| Formula | Symmetry | System | Functional | Remark | Result |
|---|---|---|---|---|---|
| NbMoS4 | R3m, No. 160 | - | optB88-vdW | - | D(E) averaged from about 0.2 eV below to about 0.2 eV above EF 0.454 states/eV per atom |
| double perovskite barium calcium tungstate | Fm-3m, No. 225 | under biaxial strain of +1.6% in the (001) plane, other dimensions fixed | GGA-PBEsol | - | average in-plane normal stress (+ tensile, − compressive) 4.432 GPa |
| Hf2SSe2Te | P3m1, No. 156 | - | r2SCAN+rVV10 | - | calculated Eg 0.00 eV |
| IrMn | P4/mmm, No. 123 | uniaxial strain ε = -3% along [110] | GGA-PBE | doubtful | total magnetic moment per atom 0.52 μB per atom |